Computed values

C in Fd-3m, Co interstitial, Δμ_i = 0 for all elements, relative to the elemental phases / hybrid DFT (HSE06) (remark: a lower state may be missing; a hybrid suits this metal reservoir poorly; not checked against measurements) / defect formation enthalpy with the Fermi energy at midgap: 14.83 eV / stable charge state q at midgap E_F: 0.00 e / defect formation energy ΔH_D,q (q = +1, E_F = E_V): 12.92 eV / defect formation energy ΔH_D,q (q = 0, E_F = E_V): 14.83 eV / defect formation energy ΔH_D,q (q = -1, E_F = E_V): 17.77 eV
cubic GaAs, Si interstitial, Δμ_i = 0 for all elements, relative to the elemental phases / rev-vdW-DF2 with HSE06 band edges (remark: a lower state may be missing; not checked against measurements) / defect formation enthalpy with the Fermi energy at midgap: 3.70 eV / stable charge state q at midgap E_F: 2 e
ferroelectric LiNbO3, Sn atom occupying a Nb lattice site, Δμ_i = 0 for all elements, relative to the elemental phases / hybrid DFT (HSE06) (remark: a hybrid suits this metal reservoir poorly; not checked against measurements) / defect formation enthalpy with the Fermi energy at midgap: 5.07 eV / stable charge state q at midgap E_F: -1 e / defect formation energy ΔH_D,q (q = +3, E_F = E_V): 2.83 eV / defect formation energy ΔH_D,q (q = -1, E_F = E_V): 7.68 eV
B4C in Cm, N on C's site, on the 2a site with 4 B neighbours at a mean 1.56 Å, with the pure elements as reservoirs / r2SCAN with HSE06 band edges (remark: not checked against measurements) / defect formation enthalpy with the Fermi energy at midgap: -0.40 eV / stable charge state q at midgap E_F: 1 e